[B3LYP-D4/C-PCM] first transition state in the aqueous cleavage of the Si-Si bond of Si(SiH3)F2-SiH3 (a cluster model of silicon) by HF, 3 further explicit waters, etchant at 1 mol/L, associative path; at this point: Si-F forms and H transfer: Si-Si distance (bond to the leaving group) = 2.347 Å, magnitude of the imaginary frequency = 95 cm-1, Si-F distance (forming bond) = 2.498 Å, angle between the forming bond and the bond to the leaving group = 74 degrees
[HSE06] BN (space group F-43m), vacancy of N, charge +2, spin 1/2, about Td symmetry, nucleus: B with 4 N at 1.55 to 1.57 Å, 2.57 Å from the atom with the most spin, mean of 12 alike (remark: in a test radical the isotropic part was over 25% off the all-electron value): isotropic ¹¹B hyperfine coupling a = 2.51 MHz, axial ¹¹B hyperfine coupling b (A∥ = a + 2b) = 0.67 MHz
[RPBE on r2SCAN geometries] cubic Ta (space group Im-3m), γ-line for a rigid shift of 1/2[1-11] on the (110) plane, ε_∥ = +2% (biaxial, in-plane, tension positive) (remark: not checked against measurements): unstable stacking fault energy (relaxed only along the normal) = 710 mJ/m²
[ωB97X-D3(BJ)] gaseous BMeBr2⁺, doublet, cation of: dibromo(methyl)borane: B-C distance = 1.518 Å, B-Br distance (center to ligand) = 1.925 Å, Br-B-Br angle = 94 degrees, Br-B-C angle = 133 degrees